DFT results

compound & space group & system & method & result \\
\hline
Ti4InSiC2 & P-6m2 & (11-20) surface, 6.1 Å film & DFT-HSE06 & average DOS within approximately ±0.2 eV of the Fermi level 0.405 states/eV per atom \\
ordered Hf0.5Zr0.5B2 & P6/mmm & - & r2SCAN+SOC & average DOS within approximately ±0.2 eV of the Fermi level 0.105 states/eV per atom \\
La3Rh2AgIn3 & P-62m & - & SG4 & average DOS within approximately ±0.2 eV of the Fermi level 0.720 states/eV per atom \\
Co3Ni & Pm-3m & (111) surface plane, 10.0 Å film & DFT (LDA) & average DOS within approximately ±0.2 eV of the Fermi level 1.163 states/eV per atom; largest local magnetic moment (spin contribution) 1.645 μ_B \\
NbW8 & I4/mmm & (100) surface plane, 19.0 Å film & HSE12 & average DOS within approximately ±0.2 eV of the Fermi level 0.422 states/eV per atom \\
IrInO4 & I41md & (110) surface, 7.0 Å film & DFT-r2SCAN & average DOS within approximately ±0.2 eV of the Fermi level 0.671 states/eV per atom \\
NbWMo & - & (110) surface slab, about 8 Å thick ({10-10} on the underlying hexagonal axes), with Co for the outermost W & optB88-vdW & average DOS within approximately ±0.2 eV of the Fermi level 1.004 states/eV per atom \\
Au2Ag6Sb & - & (010) surface slab, about 13 Å thick (on the ordered crystal's own axes), with Hg for the outermost Ag & DFT-PBEsol & average DOS within approximately ±0.2 eV of the Fermi level 0.324 states/eV per atom \\